At the r2SCAN molecular dynamics level, the recoil ejection of Cl from the surface of Si(100)-(2×1):H surface (initially one H per dimer atom) with HCl added at a coverage of 1.7 nm⁻² (outermost Cl coordinated to 1 Si of the surface, one run after a 4.899 eV kick straight out along the normal, lateral cell area 1.18 nm², 0 K) shows a max. Cl restoring force of 2.59 eV/Å, a Cl height change z − z0 at the peak restoring force of 0.60 Å, a polar angle of the outgoing velocity as the Cl comes free of 12 deg, an E∥ of Cl as it clears the surface of 0.03 eV, a slab kinetic energy as the Cl atom clears the surface of 0.31 eV and a largest displacement of any substrate atom when the chlorine atom breaks free of the surface of 0.26 Å.
According to r2SCAN molecular dynamics, the recoil ejection of Cl from the surface of (110)-oriented tungsten with 3.5 × 10¹⁴ chlorine atoms/cm² added to its bare surface (T = 0 K, cell area A = 0.85 nm², E_recoil = 4.479 eV, outward and ⊥ surface, outermost Cl bound to 3 substrate W atoms, single trajectory) has a max. Cl restoring force of 2.04 eV/Å, a Cl height change z − z0 at the peak restoring force of 0.68 Å, a polar angle of the outgoing velocity as the Cl comes free of 6 deg, an E∥ of Cl as it clears the surface of 0.01 eV, a slab kinetic energy as the Cl atom clears the surface of 0.06 eV and a largest displacement of any substrate atom when the chlorine atom breaks free of the surface of 0.12 Å.